Computed values

Q: What does DFT-LDA give for a two-dimensional (2D) nanosheet of Ni3GeTe2 (two layers, parallel, Te over Ge)?
A: The average DOS within approximately ±0.2 eV of the Fermi level is 0.570 states/eV per atom and the interlayer binding energy of the bilayer is 0.376 J m-2.